Within PBEsol, monoclinic Mg₂Pd₃As₂ (magnesium palladium arsenide) (space group C2/m, #12) is found to have a min. optical phonon freq. at Γ (imag. as negative) of 66.01 cm-1.